Simulation summary

1. Ga1 Sr3 Zn3 in P1̄: HISS density of electronic states g(E) within roughly 0.4 eV on either side of the Fermi level 0.522 states/eV per atom
2. Ag12 Ga3 Sn1 in P4/mmm, point defect Si_{Ga} (site 2 of 2), 1 in 6: r2SCAN meta-GGA (remark: doubtful: the k-mesh, or the interpolation on it, may be too coarse) a-axis length 4.122 Å, c lattice constant 16.39 Å
3. CaPtZnAl2 in I4mm: r2SCAN+rVV10 ΔH_f -0.69 eV per atom
4. Hf3Zr3VBi2 in P31m, Ti substituting for Zr, 1 in 9: HSE06 hybrid DFT (remark: doubtful: the cells may differ in a second way, such as a distortion that only some of them made, so their differences needn't come from the stated change) density of electronic states g(E) within roughly 0.4 eV on either side of the Fermi level 0.493 states/eV per atom
5. La3 Pd1 in Pnma, (100) surface, 10.8 Å film: HSE06 hybrid DFT calculated band gap 0.00 eV
6. TiHf2NbO8 in Cmmm, neutral Li interstitial, 24-atom cell, from the pure elements: AM05 (remark: doubtful: it includes the strain energy of another functional's geometry) ΔE_f -0.59 eV
7. Al7 Ni2 Ru5 in P4/mmm, point defect Co_{Ru} (next to 8 Al, 2 Ni and 4 Ru), 20% Co: DFT-LDA density of electronic states g(E) within roughly 0.4 eV on either side of the Fermi level 0.596 states/eV per atom, cell spin magnetic moment 0.000 μ_B, largest local magnetic moment (spin contribution) 0.000 μ_B
8. Ba3 Sr1 in Cmcm, (001) surface, 10.3 Å film: HSE12s calculated band gap 0.00 eV